Computed values

ZrO2(-111) (monoclinic, clean surface), Mo atom (bonded to O and 4 Cl, and to O of the surface) of intact adsorbed MoOCl4, adsorbed at an areal density of 0.75/nm² by PBEsol ΔSCF on r²SCAN+rVV10 geometries (remark: not checked against measurements; partly dissociated, with a bond stretched by over 18%; less sure, as electrons probably drifted into a level that the hole pulls down; less sure for a transition metal in a compound) -> Mo 3d5/2 binding energy shift vs. gaseous MoOCl4 (reference Mo bonded to O and 4 Cl) -2.34 eV
(-111) face of monoclinic-phase HfO2 hydroxylated to 2.3 terminal and 2.3 bridging OH nm⁻² with 2.3 coadsorbed H2O nm⁻², Mo atom (bonded to 2 O and 2 Cl, and to 2 O of the surface) of intact adsorbed MoO2Cl2, adsorbed at an areal density of 0.76/nm² by HSE06 ΔSCF on r²SCAN+rVV10 geometries (remark: not checked against measurements; a bond of the surface opens; less sure, as electrons probably drifted into a level that the hole pulls down; less sure for a transition metal in a compound) -> E_B(Mo 3d5/2) − E_B(Mo 3d5/2, Mo bonded to 2 O and 2 Cl in MoO2Cl2 gas) -1.89 eV
clean Pt(111), Mo atom (bonded to 6 C) of intact adsorbed Mo(CO)6, adsorbed at an areal density of 0.94/nm² by RPBE ΔSCF on r²SCAN+rVV10 geometries (remark: not checked against measurements; at best metastable, as a reacted form is lower; less sure for a transition metal in a compound) -> Mo 3d5/2 core-level shift vs. Mo bonded to 6 C in gaseous molybdenum hexacarbonyl (adsorbate-free surface work function added) -1.32 eV